Simulation summary

Q: What does r²SCAN give for a Ga atom (with a share of the trapped electrons; neighbours O at 1.88, 1.88 and 1.95 Å; nearest metal Ga at 2.43 Å; 2.11 Å from the defect) at an O vacancy holding one H (charge -1; as H on metal; the missing O was bonded to 1 Ga and 3 Zn; nearest metals Zn at 1.9 Å, Zn at 2.0 Å, Ga at 2.1 Å, Zn at 2.7 Å and Ga at 2.8 Å) in In-Ga-Zn oxide (amorphous, 1:3:6 metal atomic ratio) (remark: a learned potential made the glass; metals trap two of the electrons, and in HSE06 such forms are almost never as stable as charge +1)?
A: The n_s(defect) − n_s(no defect) within the same atom's sphere is 0.12.

Q: What does r²SCAN give for interstitial tin (Sn_i) diffusion in cubic boron monoarsenide (space group F-43m) (path: the lowest for long-range travel, charge 0) (remark: not checked against measurements)?
A: The diffusion barrier at -1.5% volume change under isotropic (hydrostatic) strain is 2.698 eV, the diffusion barrier at +1.5% volume change under isotropic (hydrostatic) strain is 2.866 eV, the lowest migration barrier over all orientations under -2% biaxial strain in the (001) plane is 2.884 eV, the lowest migration barrier over all orientations under +2% biaxial strain in the (001) plane is 3.059 eV, the activation energy for migration in the most favorable orientation, uniaxially stressed along [110] to -1% strain is 2.819 eV and the activation energy for migration in the most favorable orientation, uniaxially stressed along [110] to +1% strain is 2.896 eV.

Q: What does TASK give for a silicon vacancy close to the Si(001)/HfO2 interface (interface 1: upper (001) face of Si next to HfO2, distance into Si: 1.7 Å, site coordination: 4 Si) (remark: one site in one model; the defect moves or rebonds away from this site; includes a wider rearrangement of the stack; the carrier is trapped on other atoms nearby; not converged with the cell's size; the same calculation in HSE06 missed its lab check)?
A: The U_eff = E(q+1) + E(q−1) − 2E(q) at q = -1 is -0.77 eV.

Q: What does HSE06 ΔSCF on r2SCAN+rVV10 geometries give for a C atom (in a molecule with no bond to the surface; bonded to 3 H and C) of intact adsorbed acetic acid on (0001) surface of α-quartz (SiO2) with 9.7 geminal silanol groups per nm² (coverage 0.70 × 10¹⁴ cm⁻²) (remark: its lab check passed, but had no case like this)?
A: The C 1s binding energy (referenced to the vacuum level of the adsorbate-free surface, calibrated to one measured line) is 291.73 eV.

Q: What does rev-vdW-DF2 give for the band of the antisymmetric deformation of CH3 bonded to Si (6 modes per cell) at the reacting site after the step O-H* + SiMe3(NMe2) → O-SiMe3* + HNMe2 on amorphous HfO2 with 6.7 OH/nm² (computational cell 1.2 nm² in area) (remark: not checked against measurements; one small patch, and a learned potential made the glass; the product may have lower forms)?
A: The infrared intensity I_⊥ (per cell, field perpendicular to the surface plane) is 2.9 km/mol.

Q: What does ωB97M-V/C-PCM//B3LYP-D4 give for the rupture of the Si–N linkage of the SiF2-NH moiety in a ring-shaped silicon nitride model cluster, SiF2NH(SiH2NH)3, by HF in water (3 additional explicit waters, etchant concentration 1 mol/L, associative mechanism, alternative to the lowest-energy path located) (remark: this method missed its lab check; ωB97M-V's Si-N barriers are far below those from measured etch rates)?
A: The Gibbs free energy barrier at 25 °C (largest rise from the reactants or any preceding minimum) is 47.4 kJ mol⁻¹.

Task: estimate the HSE06 result for a missing oxygen atom neighboring a hafnium dopant on an aluminum site in alpha-aluminum(III) oxide (space group R-3c) (charge -1, spin 1, about C1 symmetry, nucleus: O with 4 Al at 1.82 to 1.97 Å, 3.15 Å from the atom with the most spin) (remark: the ground state is unsure).
Answer: isotropic ¹⁷O HFCC -25.4 MHz, ¹⁷O anisotropic HFCC A_aniso (A∥ = A_iso + 2A_aniso) -3.04 MHz, quadrupolar coupling constant χ of oxygen-17 2.20 MHz, asymmetry of the EFG tensor 0.53, Voronoi spin population of the atom 0.052 electrons and s contribution to the site's PAW-sphere spin magnetisation 0.005 electrons

Task: estimate the HSE06 result for an iridium dopant on a silicon site in 4H-carborundum (4H polytype, charge -1, spin 1, on the hexagonal site of Si, about Cs symmetry, nucleus: Si with 4 C at 1.84 to 1.89 Å, 3.12 Å from the atom with the most spin) (remark: the ground state is unsure; the isotropic part lacks core polarization).
Answer: smallest-magnitude principal value of the ²⁹Si hyperfine tensor -10.3 MHz, intermediate-magnitude principal value of the ²⁹Si hyperfine tensor -11.2 MHz and silicon-29 hyperfine interaction along the principal axis of strongest coupling -13.2 MHz

Q: What does r²SCAN give for an O atom (bonded to 4 In; 3.65 Å from the defect) at an O vacancy holding one H (charge -1; as H on metal; the missing O was bonded to 3 In and 1 Zn; nearest metals In at 1.9 Å, In at 2.1 Å, In at 2.6 Å, Zn at 2.7 Å and In at 2.9 Å) in amorphous indium-zinc oxide (2:1 In:Zn) (remark: not checked against measurements; a learned potential made the glass; it may ionize in a larger cell; metals trap two of the electrons, and in HSE06 such forms are almost never as stable as charge +1; without the cell's charged background, about 0.2 eV higher per unit of positive charge; with the core hole its sign may differ)?
A: The ΔE_B(O 1s, initial state) with respect to the pristine-film O average is 0.56 eV and the O 1s binding energy shift without final-state effects, relative to the same atom in the absence of the defect is 0.08 eV.

Q: What does PBEsol ΔSCF on r2SCAN+rVV10 geometries give for a surface Ir atom (bonded to 9 Ir, and to Al of the adsorbate; level with the adsorbate-free surface's top heavy atom; one of 2 alike) beside the adsorbed product of the step AlMe2(OiPr) → AlMe(OiPr)* + Me* on clean Ir(111) (coverage 0.98 × 10¹⁴ cm⁻²) (remark: its lab check passed, but had no case like this; the product may have lower forms)?
A: The binding energy of the Ir 4f7/2 photoemission line (zero at the Fermi level, calibrated using one measured line) is 60.27 eV and the Ir 4f7/2 BE shift from the substrate signal is -0.54 eV.

Q: What does r²SCAN give for an O atom (bonded to 4 Zn; 3.71 Å from the defect) at interstitial H (charge -1; as a hydroxyl; nearest metals Zn at 2.3 Å, Zn at 2.5 Å, Zn at 2.7 Å, In at 2.7 Å and In at 2.7 Å) in amorphous indium-zinc oxide (1:3 In:Zn) (remark: such values missed their lab check; a learned potential made the glass; it may ionize in a larger cell; metals trap two of the electrons, and in HSE06 such forms are almost never as stable as charge +1)?
A: The ¹⁷O quadrupolar coupling constant C_Q is 3.46 MHz and the asymmetry η_Q of the quadrupole coupling tensor is 0.69.

Task: estimate the r²SCAN result for a freestanding 0.66-nm-thick (112)-oriented thin film of tetragonal niobium monophosphide (NbP) (space group I41md) (thickness: 6 atomic layers, non-equivalent faces, top termination: Nb, top-side adsorbate: F (ordered, 3.4 atoms/nm²), T = 300 K, J ∥ [1-10], projection: atomic spheres) (remark: magnetic here, unlike the bulk, perhaps spuriously; functionals differ widely on its moments; another spin state competes).
Answer: relative contribution of adsorbed fluorine to the ballistic conductance 0.9 %, proportion of the total ballistic conductance G_bal in atomic plane 1 from the top (a plane of niobium) 41.1 %, proportion of the total ballistic conductance G_bal in atomic plane 2 from the top (a plane of phosphorus) 2.7 %, proportion of the total ballistic conductance G_bal in atomic plane 3 from the top (a plane of niobium) 16.5 %, proportion of the total ballistic conductance G_bal in atomic plane 4 from the top (a plane of phosphorus) 0.9 % and proportion of the total ballistic conductance G_bal in atomic plane 5 from the top (a plane of niobium) 35.2 %

Task: estimate the RPBE result for diffusion of the pair of substitutional Zn and a vacancy on Ru sites along the Σ5 (310)[001] symmetric tilt grain boundary in CsCl-type RuAl (remark: not checked against measurements; a path might leave an antisite behind).
Answer: activation energy for migration along [1-30] 4.14 eV, lowest-direction migration energy relative to bulk -0.57 eV and migration barrier in the easiest direction minus the bulk's, plus the segregation energy -1.98 eV

Q: What does r2SCAN ΔSCF give for an osmium dopant on a gallium site in CuAu-type In0.5Ga0.5As (In and Ga in alternate (001) planes (the real alloy is mostly random), charge +1, atom: As with 1 Os at 2.37 Å, 1 Ga at 2.54 Å and 2 In at 2.67 Å, 2.4 Å from the defect) (remark: such values missed their lab check; one k-point can split like atoms by about 0.3 eV)?
A: The As 3d core-level shift relative to the perfect crystal is 0.35 eV, the initial-state term of ΔE_B(As 3d) (defective minus perfect crystal) is 0.46 eV and the screening contribution to the As 3d binding-energy shift with respect to the pristine crystal is -0.11 eV.

Q: What does ωB97M-V//ωB97X-D3(BJ) give for the gas-phase dissociative ionization e⁻ + MnCp(CO)(PF3) → Mn(CO)(PF3) + Cp⁺ + 2 e⁻ (remark: not checked against measurements; a ground state's spin is unsure)?
A: The thermochemical threshold at 0 K is 12.28 eV.

Q: What does HSE06 on r2SCAN geometries give for an O atom (neighbours Zn at 1.97 Å (which has 4 O), Zn at 1.99 Å (4 O), In at 2.16 Å (4 O), Zn at 2.24 Å (4 O); 4.4 Å from the defect) at an O vacancy holding one H (charge 0; as H on metal; the missing O was bonded to 1 In and 2 Ga; nearest metals Ga at 1.7 Å, Ga at 1.7 Å, Zn at 2.9 Å, In at 3.4 Å and Zn at 3.5 Å) in a-InGaZnO4 cooled at a rate of 270 × 10¹² K/s (remark: not checked against measurements; a learned potential made the glass; this form is never the stable one in HSE06)?
A: The contact hyperfine parameter for O-17 is -73.0 MHz, the principal ¹⁷O HFCC (smallest in magnitude) is -54.0 MHz, the intermediate-magnitude principal value of the ¹⁷O hyperfine tensor is -54.0 MHz and the principal ¹⁷O HFCC (largest in magnitude) is -110 MHz.